Computed values

HSE06 gives NaSr₂Y₂Ge₂O₈(AsO₄) [No. 142] a formation energy of -2.6 eV per atom.
r²SCAN gives Y₂S₃ [No. 62] a formation energy of -2.4 eV per atom. As measured, Y2S3 (P21/m) has a formation enthalpy of -1180 kJ/mol, or -2.446 eV/atom (298 K).
r²SCAN gives NiPtGe₃ [No. 164] a formation energy of -0.3 eV per atom.
r²SCAN predicts that NaTaW₂N₄ [No. 194] has a formation energy of -0.8 eV per atom.